Calculated properties

The band of the Mo-O stretch of O bonded to Hf and Mo (one mode per cell) at the reacting site after the step O-H* + MoO2Cl2 → O-MoO2Cl* + HCl on hydroxylated (001) surface of monoclinic HfO2 with 7.6 bridging OH groups per nm² (cell area 1.1 nm²) was studied in rev-vdW-DF2 (remark: such values missed their lab check in r2SCAN+rVV10; the product may have lower forms), where its harmonic wavenumber equals 847 cm-1. diffusion of the pair of substitutional As and a vacancy on Si sites along the Σ11 (113)[1-10] symmetric tilt grain boundary in fluorite NiSi2 was studied in r2SCAN meta-GGA (remark: not checked against measurements), where its ΔE_seg (reference: same defect in bulk NiSi2, negative = segregation favored) equals -0.80 eV. Ni(tmeda)(CH3)Cl adsorbed on Al-terminated Ni2Al3(10-11) (tmeda: tetramethylethylenediamine) was studied in optB88-vdW//rev-vdW-DF2 (remark: the same calculation in rev-vdW-DF2 missed its lab check; a bond is so stretched that an adsorbate may be little more than its pieces), where its formation energy with Ni(s), CH4(g), NH3(g), HCl(g) and H2(g) as reference species equals 1.99 eV. Within ωB97X-D3(BJ), the protonolysis reaction Al(CH3)2Cl + (CH3)3CNH2 → Al((CH3)3CNH)(CH3)2 + HCl in the gas phase is found to have a ΔrS(298 K, 1 bar) of -35.9 J/(mol K) and a zero-point energy correction to the reaction enthalpy of -11.1 kJ/mol. Within LDA on PBEsol geometries, randomly distributed Hf_Mo substitutional defects in molybdenum [Im-3m, No. 229] (c = 12.0/100 per lattice site) is found to have a density of states at the Fermi level of 0.53 states/(eV atom). the aqueous oxidation of the Si-Si bond of SiH2F-SiH3 (a silicon cluster model) by H2O2 with F⁻ (1 mol dm⁻³ preassociated etchant, 3 further water molecules treated explicitly, oxidation in more than one elementary step) was studied in DLPNO-CCSD(T)/CBS//B3LYP-D4 plus ωB97M-V/SMD solvation (remark: this method missed its lab check; no saddle was found, so a constrained structure stands in for it), where its Gibbs free energy difference ΔG at 25 °C of transition state 1 (Si-O formation accompanied by H transfer) with respect to the sum of the isolated reactants equals 43.0 kJ/mol. The band of the Hf-N stretch of N bonded to two C and Hf (mixed with the N-C stretch of CH2 bonded to C and N; the 2nd highest in wavenumber of 3 such; one mode per cell) at the reacting site after the step O-H* + Hf(NEtMe)4 → O-Hf(NEtMe)3* + HNEtMe on a-SiO2 with 4.1 surface OH sites per nm² (cell area 1.5 nm²) was studied in r2SCAN+rVV10 (remark: such values missed their lab check in r2SCAN+rVV10; one small patch, and a learned potential made the glass; the product may have lower forms), where its harmonic wavenumber equals 534 cm-1 and its harmonic frequency with H replaced by D equals 481 cm-1. Within r2SCAN on HSE06 geometries, antisite Si on the C sublattice paired with an As atom occupying a Si lattice site in 4H-silicon carbide (4H polytype, charge 0, spin 1/2, on the hexagonal site of C and the quasi-cubic site of Si, about Cs symmetry, nucleus: Si with 3 Si at 2.16 to 2.18 Å and 1 As at 2.21 Å, part of the defect, 2.21 Å from the atom with the most spin) (remark: this charge is never the stable one; rough, as it's sensitive to the k-mesh; the isotropic part lacks core polarization) is found to have an isotropic HFCC of ²⁹Si of -21.1 MHz and an anisotropic ²⁹Si hyperfine constant b (A∥ = a + 2b) of -1.40 MHz. A Ga atom (bonded to 5 O; 2.48 Å from the defect) at interstitial H (charge +1; as a hydroxyl; nearest metals Ga at 2.5 Å, Ga at 2.6 Å, Ga at 2.7 Å, Zn at 2.9 Å and Ga at 2.9 Å) in amorphous Ga-Zn oxide (Ga:Zn = 2:1) was studied in HSE06 on r2SCAN geometries (remark: such values missed their lab check; a learned potential made the glass; includes a lasting rearrangement of the glass), where its ⁷¹Ga quadrupolar coupling constant C_Q equals 10.9 MHz. hexagonal wurtzite-phase CdSe, space group P6₃mc (No. 186), with Al on 6.25% of the Cd sites (1.1×10^21 cm^-3) (neutral dopants in a periodic supercell, lattice constants fixed at the undoped r2SCAN+rVV10 values, without SOC) was studied in r2SCAN meta-GGA (remark: the same calculation in HSE06 missed its lab check), where its computed change in Eg on adding as many electrons to the undoped host in jellium equals -0.033 eV, its blue shift of the absorption edge of the undoped host at the same electron concentration in jellium equals 1.533 eV, its Drude effective mass of the pure host with as many conduction electrons on a homogeneous positive background equals 0.469 m0 and its Drude plasma frequency of the pristine host with the same electron concentration and a uniform compensating background equals 1.80 eV. Within r2SCAN on r2SCAN+rVV10 geometries, a surface Ir atom (bonded to 9 Ir, and to Cl of the adsorbate; level with the adsorbate-free surface's top heavy atom; one of 6 alike) beside the adsorbed product of the step WCl4* → WCl3* + Cl* (earlier: WCl5 dissociates at its bond to Cl) on bare Ir(111) (coverage 0.98 per nm²) (remark: the product may have lower forms) is found to have a ground-state QTAIM charge of Ir of 0.06 e and a Bader charge of Ir with the core hole (hole charge included) of -0.10 e. An O atom (bonded to 1 Si at 1.53 Å; 0.0 Å from the defect's centre; 5.5 Å into the amorphous SiO2 from the interface) at an O dangling bond (backed by one Si) (charge -1; 5.5 Å into the amorphous SiO2 from the interface) in a stack of SiO2 on (001)-oriented Si0.5Ge0.5 strained to match the silicon lattice was studied in PBEsol ΔSCF on HSE06 geometries (remark: atoms' shifts narrowly missed their lab check; one small model of the interface; the alloy is an ordered stand-in), where its change in the same atom's O 1s binding energy on introducing the defect equals -4.95 eV, its initial-state contribution to the O 1s core-level shift relative to the same atom without the defect equals -4.05 eV and its final-state relaxation contribution to the O 1s BE shift vs. the same atom with no defect equals -0.90 eV. Within LAK with a full core hole on r2SCAN geometries, an O atom (neighbours Ga at 1.82 Å (which has 4 O), Ga at 1.90 Å (5 O), Ga at 1.92 Å (5 O)) in a-InGaO (In:Ga = 1:5) (melt-quench model no. 8, without defects, 1 eV smearing, energy calibration from the experimental ZnO peak position) (remark: such values missed their lab check; a learned potential made the glass) is found to have an O K-edge absorption threshold (taken at a cross-section of 0.25 Mb) of 532.77 eV, an absorption-weighted mean photon energy ⟨E⟩ at the O K edge from 528 to 548 eV of 539.13 eV, an O K-edge XAS peak position (1st of 2 peaks) of 534.8 eV and an energy of the 2nd of 2 maxima in the oxygen K-edge X-ray absorption spectrum of 538.2 eV. water-induced Si–Si bond scission in the Si(OH)3-Si(SiH3)3 cluster model of silicon in aqueous solution (associative reaction in pure water with 3 more waters included explicitly, alternative to the lowest route found) was studied in PBE0-D3(BJ)/SMD//B3LYP-D4 (remark: this method missed its lab check), where its Gibbs free energy barrier at 25 °C (largest rise from the reactants or any preceding minimum) equals 73.9 kJ/mol. the aqueous equilibrium [GaF3(H2O)3] ⇌ [GaF3(OH)(H2O)]⁻ + H2O + H⁺ was studied in ωB97M-V/SMD//B3LYP-D4 with no outer waters and a literature proton hydration energy (remark: this method missed its lab check; the method's mean absolute error on like measurements is 4.1 log units), where its pK_a at 25 °C equals 2.0 and its ΔG°_rxn(25 °C) equals 11.7 kJ/mol. A P vacancy paired with a Mg atom occupying a Ga lattice site in zinc blende gallium phosphide [F-43m, No. 216] (charge -3, spin 1/2, about Cs symmetry, nucleus: P with 4 Ga at 2.35 to 2.45 Å, 2.45 Å from the atom with the most spin, mean of 2 alike) was studied in HSE06 hybrid DFT (remark: the isotropic part lacks core polarization), where its eigenvalue of A(³¹P) closest to zero equals 23.1 MHz, its ³¹P principal hyperfine coupling constant (intermediate in magnitude) equals 24.2 MHz and its ³¹P A-tensor principal component of greatest magnitude equals 35.0 MHz. Within r2SCAN+rVV10, an O vacancy near the interface of amorphous SiO2 on monolayer MoS2 (5.5 Å into the amorphous SiO2 from interface 2, at a site bonded to 2 Si) (remark: one site in one model; one charge is only metastable; not converged with the cell's size; the same calculation in HSE06 missed its lab check) is found to have an E(+2/+1) − Ev, 1L-MoS2 of -0.33 eV and an E(+2/0) − Ev, 1L-MoS2 of -1.10 eV. The reaction Si-Si + HCl → Si-Cl + H-Si of one molecule with one Si-Si bond in silicon (amorphous, hydrogenated, 10 at.% H, cell formula H12Si108) (reaction at the bond whose TS lies lowest of those examined) was studied in PBE0-D3(BJ) on r2SCAN+rVV10 geometries (remark: barely checked against measurements; a learned potential made the glass; probably about 0.2 eV too low, to judge by coupled cluster on molecules; the molecule may have easier ways to react; the attacked bond doesn't fully break), where its ΔE‡ relative to the molecule's lowest minimum beside the bond equals 0.18 eV. Within PBEsol on HSE06 geometries, an O vacancy paired with a Nb atom occupying a Zr lattice site in baddeleyite (zirconia) (charge +2, spin 1/2, on the O site with 3 Zr at a mean 2.09 Å, about C1 symmetry, nucleus: O with 2 Zr at 2.04 to 2.15 Å and 1 Nb at 2.10 Å, 2.1 Å from the atom with the most spin) is found to have a ¹⁷O hyperfine coupling (Axx + Ayy + Azz)/3 of 3.12 MHz, an anisotropic ¹⁷O hyperfine coupling constant b (A∥ = a + 2b) of -3.39 MHz, a CQ(¹⁷O) of 1.90 MHz and a local spin population from Voronoi analysis of 0.045 electrons. Within HSE06 on r2SCAN geometries, an O atom (bonded to 4 In; 3.98 Å from the defect) (the lower in coupling of 2 such) at interstitial H (charge +1; as a hydroxyl; nearest metals In at 2.6 Å, In at 2.6 Å, In at 2.6 Å, In at 2.8 Å and In at 3.2 Å) in a-InGaO (In:Ga = 3:1) (remark: such values missed their lab check; a learned potential made the glass; includes a lasting rearrangement of the glass) is found to have a ¹⁷O C_Q of -2.45 MHz. Within DFT (PBEsol), randomly distributed Nb_Ni substitutional defects in nickel monosilicide [Pnma, No. 62] (concentration 24% on the nickel sublattice, 12.0 per 100 sites overall) (remark: the lattice partly rebuilt itself on relaxing; a cell changed shape, which a film might not allow; not fully relaxed) is found to have an RMS atomic displacement from lattice sites of 0.43 Å and a largest principal strain against the perfect crystal at equal volume, in any cell, uncertain by up to 2 points of 8.1 %. One Ar atom in amorphous phase of Zr2Al2O7 (at one cell's bottleneck, in a ring of 1 Al, 4 Zr and 5 O atoms, centred 1.73 Å from the nearest atom of the undisturbed glass, closest contact Ar to O 2.38 Å) was studied in rev-vdW-DF2 on r2SCAN+rVV10 geometries (remark: not checked against measurements; a learned potential made the glass; bonds of the glass change; a lower path may be missing), where its permeation energy barrier ΔE_perm (top of the easiest pathway through the glass, with the free gas as zero) equals 5.31 eV and its overall diffusion barrier along the optimal minimum-energy path (MEP) through the glass, referenced to the lowest-energy site equals 3.87 eV. Within HSE06 hybrid DFT, a Cl atom occupying a P lattice site in zinc blende indium phosphide (charge q = 0, off-site relaxation of Cl, quasi-interstitial beside the vacant site) is found to have a d(Cl–In) for the 2 closest In neighboring Cl or its starting site of 2.58 Å and a distance r(Cl–In) to the 3rd–4th nearest In (counting atoms neighbouring Cl or its initial position) of 3.13 Å. Sr-W co-doped Pbcn HfO2 (6.25 cat.% Sr, 6.25 cat.% W) (fully relaxed Hf28Sr2W2O64 supercell, one special quasi-random structure) was studied in r2SCAN meta-GGA (remark: not checked against measurements), where its min(apc, bpc, cpc) equals 4.943 Å, its second-longest pseudocubic lattice parameter equals 5.227 Å and its longest pseudocubic lattice constant equals 5.738 Å. Within HSE06 hybrid DFT, H in an interstitial position paired with a B atom occupying a Si lattice site in hafnium silicate [I41/amd, No. 141] (charge -1, spin 1/2, about C1 symmetry, nucleus: O with 1 Si at 1.65 Å and 2 Hf at 2.08 to 2.26 Å, 2.79 Å from the atom with the most spin) (remark: this charge is never the stable one) is found to have a ¹⁷O HFC principal value Aii (lowest in magnitude) of -39.0 MHz, a ¹⁷O principal hyperfine coupling constant (middle by magnitude) of -39.1 MHz, a ¹⁷O A-tensor eigenvalue of largest magnitude of -60.8 MHz and a core-polarisation term of the isotropic ¹⁷O HFCC of 5.06 MHz. Within r2SCAN meta-GGA, N vacancy close to the Si(111)/Si3N4 interface (within a-Si3N4, 2.4 Å beyond interface 1, first shell of 3 Si) (remark: one site in one model; the defect moves or rebonds away from this site; the same calculation in HSE06 missed its lab check) is found to have a U_eff (q = 0) of -2.56 eV. S_O near the a-HfO2/monolayer WS2 interface (within a-HfO2, 0.7 Å beyond interface 1, first shell of 2 Hf) was studied in HISS (remark: one site in one model; shallow levels aren't counted), where its lowest-energy charge state when the Fermi level lies at the monolayer WS2 valence-band edge equals 2 e and its ground-state defect charge q with εF at the monolayer WS2 conduction-band minimum equals 0.00 e. Within ωB97M-V//ωB97X-D3(BJ), the gas-phase ligand exchange Ti(CH3)CpCl2 + Al(CH3)3 → Ti(CH3)2CpCl + Al(CH3)2Cl (remark: not checked against measurements) is found to have a ΔH_rxn at 298 K of 10.1 kJ/mol, a ΔG_rxn (100 °C, 1 bar) of 6.1 kJ/mol, a ΔG_rxn (200 °C, 1 bar) of 4.6 kJ/mol, a ΔG_rxn (300 °C, 1 bar) of 3.0 kJ/mol and a ΔG_rxn (400 °C, 1 bar) of 1.4 kJ/mol. Within r2SCAN meta-GGA, polar orthorhombic (Pca21) Hf0.5Zr0.5O2 with Sr on 3.12% of the cation sites and compensating vacancies on 1.56% of the O sites ((001) film at +1% biaxial strain, one quasi-random Zr16Hf15SrO63 cell, uniform polarization reversal with oxygen crossing the cation planes, through Pbcm) (remark: the same calculation in r2SCAN+rVV10 missed its lab check; real films switch at far lower fields) is found to have an intrinsic coercive field for forward switching, from the steepest slope of the energy path of 17.2 MV/cm and an intrinsic coercive field from max. dE/dP along the path, backward switching of 17.2 MV/cm. Ni in an interstitial position in 2H-aluminum nitride (1 × 10²⁰ cm⁻³ defects in the +1 charge state, 1 unpaired electron each, at 300 K in the relaxation time approximation, excluding scattering by free carriers) was studied in PBEsol (partly with r2SCAN force constants) + T-matrix and Boltzmann transport (remark: the same calculation in r2SCAN missed its lab check on dopants that give free carriers; the defect's scattering is probably a little low; leaves out scattering by the defect's spin or reorientation; sensitive to a small gap between the defect's levels), where its phonon frequency at 50% cumulative lattice thermal conductivity equals 6.1 THz and its mean free path below which phonons carry 50% of the heat equals 66 nm. Within r2SCAN meta-GGA, Cu solute atom in the [001]-tilt Σ5 (310) symmetric grain boundary of bcc W (replacing W at the most open boundary site, coverage of one solute atom per 0.79 nm²) (remark: this method missed its lab check) is found to have an energy change on moving the solute from a substitutional site in bulk W to the segregation site of -0.19 eV. Within harmonic transition-state theory on RPBE//rev-vdW-DF2, the reaction SiH2Cl2* → SiHCl2* + H* on Si-terminated CoSi2(111) precovered with 2.7 Me-amd per nm² (1.49 nm² cell, Me-amd: N,N'-dimethylacetamidinate) (remark: the layer rearranges into a lower form than its reference; the layer has a lower arrangement that the search missed) is found to have a log10 of the reverse rate constant in s⁻¹ at 300 °C, per site at unit coverages of 7.2.